DFT results

RbCuTiN2 (space group P-4m2) by PBE => average electron effective mass 0.42 m_0